According to HSE06 hybrid DFT, ScAgCuIn in F4̄3m (+2% (001) biaxial strain) has a calculated band gap of 0.00 eV.
At the DFT-LDA level, Cr₄Ga in I4/m shows a calculated band gap of 0.00 eV.
According to HSE06 hybrid DFT, Mg₂Pb₃S₄Se in R3m has a calculated band gap of 1.68 eV.
According to DFT-LDA, ordered PbSe₀.₈Te₀.₂ in R3m has a calculated band gap of 0.21 eV.